Simulation summary

When the reaction Ge-H* + SiH2Cl2 → Ge-SiH2Cl* + HCl on dimerized (100) face of Si₀.₅Ge₀.₅ (2×1 reconstruction, every dimer atom singly H-terminated) (1.22 nm² supercell, gas pressure 10 Pa) is calculated with transition-state theory on optB88-vdW//r²SCAN+rVV10 (remark: r2SCAN+rVV10 missed its lab check on sticking probabilities; one random arrangement of the alloy; with estimated vibrations), the common logarithm of the net per-site reaction rate in s⁻¹ at 150 °C, competition from other reactions ignored is -13.9, the common logarithm of the net per-site reaction rate in s⁻¹ at 250 °C, competition from other reactions ignored is -11.1, the common logarithm of the net per-site reaction rate in s⁻¹ at 350 °C, competition from other reactions ignored is -9.2 and the common logarithm of the net per-site reaction rate in s⁻¹ at 450 °C, competition from other reactions ignored is -7.8. When an O atom (bonded to 2 In and 1 Ga; 2.81 Å from the defect) at an O vacancy holding two H (charge +2; as one H on metal and a hydroxyl; the missing O was bonded to 2 In, 1 Ga and 1 Zn; nearest metals In at 2.1 Å, Zn at 2.2 Å, In at 2.2 Å, Ga at 2.4 Å and Ga at 3.7 Å) in amorphous In-Ga-Zn oxide (In:Ga:Zn = 10:1:1) is calculated with LAK on r²SCAN geometries (remark: such values missed their lab check; a learned potential made the glass), the ¹⁷O QCC (C_Q) is 5.39 MHz. When an O dangling bond (backed by one Si) near the interface of SiO2 on Si(001) under 1.5% biaxial tension (5.4 Å into the a-SiO₂ from interface 1) is calculated with DFT-HSE06 (remark: one site in one model), the net spin moment of the cell at charge -1 is 0.00 μB, the d_min of the O atom (bond to Si, q = -1) is 1.533 Å and the net atomic charge on the O atom from IAO population analysis, charge state -1 is -1.06 e. We ran DFT-HSE06 on Na on C's site in C (space group Fd-3m) (neutral, 3 unpaired electrons) (remark: from a small supercell, whose images affect the defect strongly) and found that its sodium–carbon distance for the 3 closest carbon neighbors is 1.88 Å and its interatomic distance r(Na–C) to the 4th closest C atom is 1.90 Å. When Ni(111) + 1.6 Cl/nm² (adsorbed on the bare surface) (0.62 nm^2 surface supercell) is calculated with r²SCAN+rVV10 (remark: from a provisional projection), the mean ICOHP of the intact Ni–Ni back bonds before modification, for surface Ni bonded to 1 Cl of the added atoms is -1.09 eV and the ⟨ICOHP⟩ of intact Ni–Ni backbonds, after modification, surface Ni with 1 added Cl is -1.01 eV. When the electron-induced loss of a singly charged fluorine cation from gas-phase HfF₃(OH) leaving neutral HfF₂(OH) and 2 free electrons is calculated with ωB97M-V//ωB97X-D3(BJ) (remark: not checked against measurements), the 0 K thermochemical threshold energy is 24.38 eV. When the aqueous equilibrium [Zr(OH)2(H2O)6]²⁺ + Cl⁻ + H⁺ ⇌ [ZrCl(OH)(H2O)6]²⁺ + H2O is calculated with PBE0-D3(BJ)/SMD//B3LYP-D4 with 12 explicit outer waters (remark: not checked against measurements, and ωB97M-V/SMD's mean absolute error on binding constants is 1.8 log units), the log K value for the reaction at 25 °C is -0.8. We ran RPBE//rev-vdW-DF2 on the reaction CCHCHC* → CCHCC* + H* on Co(0001) (remark: not checked against measurements) and found that its reaction energy relative to isolated adsorbed species, without coadsorbate interactions is 0.44 eV. When a substitutional C impurity at the Si site neighboring a substitutional Ge impurity at the Si site in low quartz (silica) (charge -1, spin 1/2, about C1 symmetry, nucleus: Si with 4 O at 1.58 to 1.63 Å, 3.25 Å from the atom with the most spin) is calculated with PBEsol on HSE06 geometries (remark: this charge is never the stable one), the local spin population from Voronoi analysis is 0.007 electrons. When the removal of one surface atom as NH3(g) on rearranged NH₂/NH-terminated amorphous Si₃N₄ after adsorption of 1.7 HF/nm² (1.16 nm^2 surface supercell) is calculated with HSE06//r²SCAN+rVV10 (remark: not checked against measurements; a rebuilt layer, which a real surface needn't reach; an upper bound; one patch of a glass that a learned potential made), the removal energy at the easiest site found, with any ligands taken from the surface is 1.54 eV. When gaseous Ga(NEtMe)2⁺ (singlet, cation of: bis(ethylmethylamido)gallium) is calculated with ωB97X-D3(BJ), the Ga(center)–N(ligand) distance is 1.750 Å and the angle N-Ga-N is 176 degrees. We ran PBE0-D3(BJ)/SMD//B3LYP-D4 on the aqueous cleavage of the Si-Sn bond of SiH2(OH)-SnH3 (a cluster model of SiGeSn) by F⁻ (3 further explicit waters, etchant at 1 mol/L, direct path with no adduct) (remark: this method missed its lab check; a lower path may exist) and found that its activation free energy at 25 °C (largest rise from the reactants or any earlier minimum) is 50.8 kJ mol⁻¹ and its log₁₀(k_TST/s⁻¹) per bond (25 °C, [etchant] = 1 M) is 3.9.